First-principles data

PBEsol run on trigonal tellurium, (10-11) facet, 9.5 Å thick finished: slab thickness between the outermost nuclei = 6.112 Å